Calculations on Ga4Zr4TiHf (P4/m) with LDA (remark: doubtful: it includes the strain energy of another functional's geometry) yield a mixing enthalpy with respect to P4/mbm HfZr2Ga2 and P4/mbm TiZr2Ga2 of 4.570 meV/atom.